Calculated properties

formula, space group, case, method, remark, result
Na₃AsS₃, "P2₁3, #198", "Se incorporated on the As sublattice, under the most favorable growth conditions for the defect", r2SCAN with HSE06 band edges, further charges may be stable, formation energy with Fermi level at valence band top (charge +1) -0.60 eV; formation energy with Fermi level at valence band top (charge 0) 0.76 eV; formation energy with Fermi level at valence band top (charge -1) 2.60 eV
WMoS₄, "Cmm2, #35", "Mo self-interstitial, under the most favorable growth conditions for the defect", r2SCAN+rVV10 with HSE06 band edges, -, formation energy with Fermi level at valence band top (charge +3) 3.15 eV; formation energy with Fermi level at valence band top (charge +2) 2.74 eV; formation energy with Fermi level at valence band top (charge +1) 2.96 eV; formation energy with Fermi level at valence band top (charge 0) 3.82 eV; formation energy with Fermi level at valence band top (charge -1) 5.13 eV; formation energy with Fermi level at valence band top (charge -2) 6.82 eV
α-HgS, -, "Hg self-interstitial, under the most favorable growth conditions for the defect", r2SCAN+rVV10 with HSE06 band edges, -, formation energy with Fermi level at valence band top (charge +2) -0.61 eV
B3 ZnO, -, "O self-interstitial, under the most favorable growth conditions for the defect", r2SCAN with HSE06 band edges, -, formation energy with Fermi level at valence band top (charge 0) 3.25 eV; formation energy with Fermi level at valence band top (charge -1) 5.81 eV; formation energy with Fermi level at valence band top (charge -2) 8.58 eV
Cu₂CdSiTeSe₃, "Cm, #8", "vacancy on the Se sublattice, lattice site 2a (0.89 0 0.74), growth environment most favourable for its incorporation", r2SCAN with HSE06 band edges, -, formation energy with Fermi level at valence band top (charge 0) 1.79 eV; formation energy with Fermi level at valence band top (charge -2) 4.60 eV
CuBO₂, "I4̄2d, #122", "Ge incorporated on the B sublattice, under the most favorable growth conditions for the defect", r2SCAN with HSE06 band edges, further charges may be stable, formation energy with Fermi level at valence band top (charge -1) 4.37 eV
ZnBeTe₂, "Pmn2₁, #31", "N incorporated on the Te sublattice, lattice site 2a (0 0.43 0.86), growth environment most favourable for its incorporation", r2SCAN+rVV10 with HSE06 band edges, -, formation energy with Fermi level at valence band top (charge 0) 3.36 eV; formation energy with Fermi level at valence band top (charge -1) 3.42 eV
DyBi₂O₄I, "P4/mmm, #123", "vacancy on the Dy sublattice, under the most favorable growth conditions for the defect", r2SCAN with HSE06 band edges, -, formation energy with Fermi level at valence band top (charge +1) 6.26 eV; formation energy with Fermi level at valence band top (charge -2) 6.87 eV; formation energy with Fermi level at valence band top (charge -3) 7.38 eV
MgSiAsP, "I2₁2₁2₁, #24", "O incorporated on the P sublattice, under the most favorable growth conditions for the defect", r2SCAN with HSE06 band edges, -, formation energy with Fermi level at valence band top (charge +1) 1.43 eV; formation energy with Fermi level at valence band top (charge 0) 2.38 eV; formation energy with Fermi level at valence band top (charge -1) 3.58 eV
CuBeGaSe₃, "Cm, #8", "F incorporated on the Se sublattice, lattice site 2a (0.49 0 0.73), growth environment most favourable for its incorporation", r2SCAN with HSE06 band edges, further charges may be stable, formation energy with Fermi level at valence band top (charge +1) 1.54 eV; formation energy with Fermi level at valence band top (charge 0) 2.31 eV; formation energy with Fermi level at valence band top (charge -1) 2.98 eV
RbAgSe₄, "P2₁2₁2₁, #19", "H in an interstitial position, under the most favorable growth conditions for the defect", r2SCAN+rVV10 with HSE06 band edges, -, formation energy with Fermi level at valence band top (charge +1) 0.65 eV; formation energy with Fermi level at valence band top (charge 0) 1.40 eV; formation energy with Fermi level at valence band top (charge -1) 2.19 eV
Sr₂MgTeO₆, "C2/m, #12", "Li incorporated on the Sr sublattice, under the most favorable growth conditions for the defect", r2SCAN with HSE06 band edges, -, formation energy with Fermi level at valence band top (charge +2) 1.99 eV; formation energy with Fermi level at valence band top (charge 0) 2.23 eV; formation energy with Fermi level at valence band top (charge -1) 3.30 eV
Sb₂(SO₄)₃, "P2₁/c, #14", "H in an interstitial position, under the most favorable growth conditions for the defect", r2SCAN with HSE06 band edges, further charges may be stable, formation energy with Fermi level at valence band top (charge +1) -2.02 eV; formation energy with Fermi level at valence band top (charge -1) 4.99 eV
Na₂CeSb₂S₆, "C2/m, #12", "N incorporated on the S sublattice, 8j site at (0.24, 0.17, 0.73), most favorable growth conditions for the defect", r2SCAN+rVV10 with HSE06 band edges, further charges may be stable, formation energy with Fermi level at valence band top (charge +1) 3.11 eV; formation energy with Fermi level at valence band top (charge -1) 3.50 eV
Ag2Ga2TeSe3, C2, "Ag vacancy, in the growth that favours it most", r2SCAN+rVV10 with HSE06 band edges, -, formation energy with Fermi level at valence band top (charge 0) 0.78 eV; formation energy with Fermi level at valence band top (charge -1) 0.82 eV
OsGa₃, "P4₂/mnm, #136", "H in an interstitial position, under the most favorable growth conditions for the defect", r2SCAN with HSE06 band edges, -, formation energy with Fermi level at valence band top (charge +1) 0.49 eV; formation energy with Fermi level at valence band top (charge -1) 2.22 eV